According to r2SCAN on r2SCAN+rVV10 geometries, a freestanding (-111)-oriented monoclinic HfO2 (P21/c) thin film with a thickness of 6 cation layers (2 substitutional Sm (surface-layer Hf site) and 1 V_O per 44 Å² supercell, clean slab) (remark: not checked against measurements) has a solution energy (taking up bixbyite Sm2O3 and giving off monoclinic HfO2) of -0.464 eV per Sm and a change in vacuum-level discontinuity on dopant incorporation (surface near the dopants minus remote surface) of -1.30 eV.